DFT results

Q: What does SevenNet-l3i5 (machine-learned potential) give for hexagonal PtPdSi (P-62m, no. 189) (biaxially strained by -1% in the (0001) plane)?
A: The wavenumber of the lowest-lying optical phonon at the Brillouin zone centre (negative if imaginary) is 37.65 1/cm.

Q: What does PET-MAD-S 1.6 (machine-learned potential) give for inverse perovskite strontium lithium hydride?
A: The atomic volume is 11 Å³ per atom.

Q: What does GGA-PBE give for trigonal CrTiMoN3 (P3m1, no. 156)?
A: The ΔE_f is -0.8 eV/atom.

Task: estimate the GGA-PBE result for orthorhombic IrNiSi2 (Pmn2_1, no. 31).
Answer: atomic volume 14 Å³ per atom